Calculated properties

4H-carborundum [P63mc], sulfur-on-carbon substitution, polytype: 4H, site: C (hexagonal), charge: +2 e by DFT-HSE06 => distance between S and its 3 nearest Si neighbours 2.16 Å, spring constant along the S–Si axis for each of the 3 nearest Si atoms 9.5 eV/Å², separation between sulfur and its 4th closest neighboring silicon atom 2.19 Å, S–Si stretching force constant for the 4th nearest Si atom 8.4 eV/Å²